First-principles data

compound	space group	case	method	remark	surface energy [J/m2]
WMn8Ni9Al18(11-1) surface	C2/m	-	r2SCAN	-	1.65
K2C2	I41/acd	(111) surface	r2SCAN	-	0.27
Be2SnGeP4	I-4	(114) surface	r2SCAN+rVV10	may be polar	1.31
CaSe3(210) surface	P-42_1m	-	r2SCAN	-	0.30